Simulation summary

am-InGaZnO4, O atom (bonded to 1 In and 3 Zn; 2.53 Å from the defect) at interstitial H (charge +1; as a hydroxyl; nearest metals Zn at 2.4 Å, Zn at 2.5 Å, Zn at 2.5 Å, In at 2.7 Å and Ga at 2.9 Å)
functional: HSE06 on r²SCAN geometries
remark: such values missed their lab check; a learned potential made the glass
¹⁷O QCC (C_Q): 3.02 MHz

amorphous In-Ga-Zn-O (In:Ga:Zn = 1:1:2), O atom (bonded to 1 In and 3 Zn; 3.39 Å from the defect) at an O vacancy (charge 0; the missing O was bonded to 1 Ga and 3 Zn; nearest metals Ga at 1.4 Å, Zn at 1.7 Å, Zn at 2.0 Å, Zn at 2.2 Å and In at 2.9 Å)
functional: HSE06 on r²SCAN geometries
remark: such values missed their lab check; a learned potential made the glass
¹⁷O QCC (C_Q): -2.91 MHz